Simulation summary

1. aluminum orthovanadate (AlVO$_{4}$) (P$\bar{1}$): r²SCAN shear modulus 60 GPa, Young's modulus 155 GPa